4H-SiC, Be-for-Si substitution, lowest-energy configuration for each charge state / DFT-HSE06 (remark: not checked against measurements) / P_min (q = -1, EF at VBM), lowest principal value of the elastic dipole tensor Pij (P > 0 for expansion): -3.0 eV / second-largest principal value of the elastic dipole tensor Pij at q = -1 with the Fermi level at the valence band edge (positive sign for expansion): -0.6 eV / maximum eigenvalue of the elastic dipole tensor Pij for q = -1 and EF = E_VBM (positive = expansive): 3.3 eV
Si, As at a substitutional site next to As at a substitutional site, lowest-energy configuration for each charge state / DD-r²SCAN (remark: the pair may not be bound) / P_min (q = +2, EF at VBM), lowest principal value of the elastic dipole tensor Pij (P > 0 for expansion): 3.3 eV / second-largest principal value of the elastic dipole tensor Pij at q = +2 with the Fermi level at the valence band edge (positive sign for expansion): 3.3 eV / maximum eigenvalue of the elastic dipole tensor Pij for q = +2 and EF = E_VBM (positive = expansive): 3.6 eV
aluminum nitride AlN, Se-for-N substitution, lowest-energy configuration for each charge state / DD-r²SCAN (remark: not checked against measurements) / lowest principal value of the force dipole tensor at defect charge q = 0 (positive when it dilates the crystal): 22.7 eV / intermediate eigenvalue of the elastic dipole tensor in charge state 0 (positive for lattice expansion): 24.3 eV / largest eigenvalue of the defect force-dipole tensor at charge 0 (positive when the defect expands the lattice): 26.0 eV
hafnium oxide HfO2 in Pca21, missing O atom next to a N-for-O substitution, at the lowest point of the migration energy curve / DFT-r2SCAN (remark: a rival form or path lies close; not checked against measurements) / P_min (q = -1, EF at VBM), lowest principal value of the elastic dipole tensor Pij (P > 0 for expansion): -1.1 eV / second-largest principal value of the elastic dipole tensor Pij at q = -1 with the Fermi level at the valence band edge (positive sign for expansion): -0.5 eV / maximum eigenvalue of the elastic dipole tensor Pij for q = -1 and EF = E_VBM (positive = expansive): 4.2 eV
alpha-Al2O3 in R-3c, H interstitial next to a N-for-O substitution, lowest-energy configuration for each charge state / HSEsol (remark: not checked against measurements) / lowest principal value of the force dipole tensor at defect charge q = 0 (positive when it dilates the crystal): 2.7 eV / intermediate eigenvalue of the elastic dipole tensor in charge state 0 (positive for lattice expansion): 5.4 eV / largest eigenvalue of the defect force-dipole tensor at charge 0 (positive when the defect expands the lattice): 8.9 eV